{"compound": "WMoSe2Te2", "system": "2D sheet", "method": "HISS", "VBM depth below vacuum [eV]": 5.42}
{"compound": "trigonal In5AlP2As4", "space_group": "P3m1", "system": "Te replacing P (next to 3 Al and 1 In), substituted fraction x = 1/8", "method": "r²SCAN", "calculated largest energy gap near the Fermi level [eV]": 0.430, "calculated highest occupied to lowest unoccupied eigenvalue gap [eV]": 0.000}
{"compound": "tetragonal tantalum selenide Ta5Se4", "space_group": "I4/m", "method": "PET-MAD-S 1.6 (machine-learned potential)", "C44 [GPa]": 90.89, "highest Gamma-point phonon wavenumber of the calculated cell [1/cm]": 247.2, "Poisson's ratio (Voigt–Reuss–Hill average)": 0.260, "longitudinal wave velocity of the polycrystalline aggregate [km/s]": 4.348, "polycrystalline transverse sound velocity [km/s]": 2.475, "Debye temperature from elastic constants [K]": 310.3}
{"compound": "monoclinic RbGeF2Cl", "space_group": "P21/m", "system": "(010) facet, 18.0 Å thick", "method": "HISS", "VBM depth below vacuum [eV]": 6.94}